Task: estimate the hybrid DFT (HSE06) result for N incorporated on the S sublattice (N_S) in HfSnS3 (Pnma) (Wyckoff 4c, x = 0.01, y = 0.25, z = 0.89).
Answer: transition level above valence band (0/-1) 0.02 eV and transition level below conduction band (0/-1) 1.65 eV

Task: estimate the r²SCAN with HSE06 band edges result for O on As's site in CuAu-ordered Ga2AsP (P-4m2).
Answer: transition level above valence band (+1/-1) 0.90 eV and transition level below conduction band (+1/-1) 1.00 eV

Q: What does hybrid DFT (HSE06) give for a Mg interstitial (Mg_i) in Rb4Mg3H10 (Cmce) (remark: further charges may be stable)?
A: The transition level above valence band (+2/0) is 2.99 eV and the transition level below conduction band (+2/0) is 1.47 eV.

Task: estimate the DFT (r2SCAN) result for a vacancy–O defect pair (Va_Si–O_C) in 4H-silicon carbide (P63mc).
Answer: transition level above valence band (+1/0) 0.61 eV, transition level above valence band (0/-1) 1.62 eV and transition level above valence band (-1/-2) 1.98 eV

Q: What does r²SCAN with HSE06 band edges give for Nd on Hg's site in AgHg2GaS4 (I-42m) (remark: 4f levels left out)?
A: The transition level above valence band (+1/0) is 1.18 eV and the transition level below conduction band (+1/0) is 0.01 eV.

Q: What does hybrid DFT (HSE06) give for W incorporated on the Ta sublattice (W_Ta) in alumotantite (aluminium tantalate)?
A: The transition level above valence band (+1/0) is 3.36 eV, the transition level below conduction band (+1/0) is 1.60 eV, the transition level above valence band (0/-1) is 3.88 eV, the transition level below conduction band (0/-1) is 1.08 eV, the transition level above valence band (-1/-2) is 4.74 eV and the transition level below conduction band (-1/-2) is 0.22 eV.

Task: estimate the hybrid DFT (HSE06) result for O on N's site in In2AlN3 (Cmc21) (site 8b at 0.15 0.18 0.6).
Answer: transition level above valence band (+1/0) 2.04 eV and transition level below conduction band (+1/0) 0.02 eV

Task: estimate the r²SCAN+rVV10 with HSE06 band edges result for interstitial H (H_i) in Cu2HgGeTe2Se2 (C2).
Answer: transition level above valence band (+1/0) 0.42 eV and transition level below conduction band (+1/0) 0.00 eV

Q: What does r²SCAN+rVV10 with HSE06 band edges give for Nb incorporated on the Sn sublattice (Nb_Sn) in MgSnSb2 (I-42d)?
A: The transition level above valence band (+1/0) is 0.18 eV, the transition level below conduction band (+1/0) is 0.85 eV, the transition level above valence band (0/-1) is 0.70 eV and the transition level below conduction band (0/-1) is 0.32 eV.

Task: estimate the hybrid DFT (HSE06) result for a vacant Te site (Va_Te) in ScSiTe3 (P-31m).
Answer: transition level above valence band (+2/0) 0.53 eV and transition level below conduction band (+2/0) 0.71 eV

Q: What does r²SCAN with HSE06 band edges give for Mg incorporated on the La sublattice (Mg_La) in lanthanum selenite (Pnma) (remark: further charges may be stable)?
A: The transition level above valence band (0/-1) is 1.11 eV and the transition level below conduction band (0/-1) is 3.94 eV.

Task: estimate the r²SCAN with HSE06 band edges result for a vacant Ca site (Va_Ca) in CaAl2SiO6 (Cc).
Answer: transition level above valence band (-1/-2) 2.67 eV and transition level below conduction band (-1/-2) 3.98 eV

Task: estimate the hybrid DFT (HSE06) result for N incorporated on the O sublattice (N_O) in alpha-Bi2O2(SeO3) (crystallographic site 8d, x/a = 0.42, y/b = 0.15, z/c = 0.17).
Answer: transition level above valence band (+1/0) 0.76 eV, transition level below conduction band (+1/0) 3.30 eV, transition level above valence band (0/-1) 1.08 eV and transition level below conduction band (0/-1) 2.98 eV

Task: estimate the hybrid DFT (HSE06) result for Mg incorporated on the La sublattice (Mg_La) in Ba2LaAg5S6 (C2/m).
Answer: transition level above valence band (+1/-1) 0.28 eV and transition level below conduction band (+1/-1) 1.97 eV

Task: estimate the hybrid DFT (HSE06) result for a vacant Si site (Va_Si) in NaCa2Si3O8(OH) (P-1) (2i Wyckoff site with reduced coordinates (0.15, 0.55, 0.78)).
Answer: transition level above valence band (+2/+1) 1.58 eV, transition level below conduction band (+2/+1) 5.18 eV, transition level above valence band (+1/0) 1.66 eV, transition level below conduction band (+1/0) 5.10 eV, transition level above valence band (0/-1) 2.50 eV and transition level below conduction band (0/-1) 4.26 eV

Task: estimate the DD-RSH-CAM result for Cu on Mg's site in Cu2MgSnSe4 (I-4).
Answer: transition level above valence band (0/-1) 0.83 eV and transition level below conduction band (0/-1) 0.52 eV

Q: What does DD-RSH-CAM give for Ta vacancy in AgCu2TaSe4 (P-42m) (remark: further charges may be stable)?
A: The transition level above valence band (0/-2) is 1.61 eV, the transition level below conduction band (0/-2) is 1.20 eV, the transition level above valence band (-2/-3) is 2.22 eV and the transition level below conduction band (-2/-3) is 0.59 eV.

Q: What does hybrid DFT (HSE06) give for Li incorporated on the Cd sublattice (Li_Cd) in ordered Cd0.8Zn0.2S (R3m) (3a site at (0, 0, 0.2)) (remark: further charges may be stable)?
A: The transition level above valence band (+1/-1) is 0.28 eV and the transition level below conduction band (+1/-1) is 1.92 eV.

Task: estimate the r²SCAN with HSE06 band edges result for Ca vacancy in CaZnO2 (Pna21).
Answer: transition level above valence band (-1/-2) 1.75 eV and transition level below conduction band (-1/-2) 2.09 eV

Q: What does DD-RSH-CAM give for a vacant O site (Va_O) in NZP-type rubidium zirconium phosphate (36f site, fractional coordinates 0.03, 0.2, 0.9)?
A: The transition level above valence band (+2/0) is 4.82 eV, the transition level below conduction band (+2/0) is 4.13 eV, the transition level above valence band (0/-1) is 7.31 eV, the transition level below conduction band (0/-1) is 1.64 eV, the transition level above valence band (-1/-2) is 8.56 eV and the transition level below conduction band (-1/-2) is 0.39 eV.

Q: What does hybrid DFT (HSE06) give for Nb on W's site in WOBr4 (I4) (remark: further charges may be stable)?
A: The transition level above valence band (0/-1) is 0.81 eV and the transition level below conduction band (0/-1) is 0.99 eV.

Q: What does r²SCAN with HSE06 band edges give for Cl incorporated on the O sublattice (Cl_O) in Rh2O3(II)-type gallia (crystallographic site 8d, x/a = 0.15, y/b = 0.39, z/c = 0.4)?
A: The transition level above valence band (+1/0) is 4.28 eV and the transition level below conduction band (+1/0) is 0.01 eV.

Task: estimate the r²SCAN with HSE06 band edges result for In vacancy in In2O(PO4) (P-1) (site 2i at 0.07 0.29 0.01) (remark: further charges may be stable).
Answer: transition level above valence band (0/-1) 1.39 eV, transition level below conduction band (0/-1) 1.96 eV, transition level above valence band (-1/-2) 2.31 eV, transition level below conduction band (-1/-2) 1.04 eV, transition level above valence band (-2/-3) 2.53 eV and transition level below conduction band (-2/-3) 0.81 eV

Q: What does hybrid DFT (HSE06) give for a vacancy–Mg defect pair (Va_Ga–Mg_Ga) in wurtzite gallium(III) nitride (P63mc) (remark: Mg_Ga–v_Ga can rearrange into a lower defect)?
A: The transition level above valence band (-1/-2) is 1.67 eV, the transition level below conduction band (-1/-2) is 1.53 eV, the transition level above valence band (-2/-3) is 2.19 eV and the transition level below conduction band (-2/-3) is 1.00 eV.